First-principles data

formula	space group	system	functional	dopant donor ionisation energy from the conduction-band edge calculated with HSE06 [eV]	HSE06 defect acceptor level above the VBM [eV]	deepest defect level from the nearest band edge (HSE06) [eV]
C2H2N6	P21/c	O on N's site	the study of a defect in HSE06 (on r²SCAN+rVV10's structures)	2.59	2.19	2.16
Cd₃SbO₄(BO₃)	Pna2₁	fluorine substitutional on oxygen	the study of a defect in HSE06 (on r²SCAN's structures)	0.20	2.43	0.20